Computed values

The initial uptake of (cyclopentadienyl)tris(dimethylamido)hafnium after the inhibitor 2,2,6,6-tetramethyl-3,5-heptanedione (enol) (100 Pa; a full layer wherever it stays) on bare Cu(111) versus amorphous HfO2 with 6.7 OH per nm² (precursor at 10 Pa) was studied in transition-state theory on rev-vdW-DF2//r²SCAN+rVV10 (no better than guessing on published processes) (remark: this method missed its lab check on sticking probabilities; first steps on ideal surfaces, not a film's selectivity; one patch of a glass that a learned potential made; this approach missed its lab check on selectivity; uptake on Cu(111) is rough), where its log10 of the ratio of the uptake rate on Cu(111) to that on HfO₂ at 150 °C equals 56.3.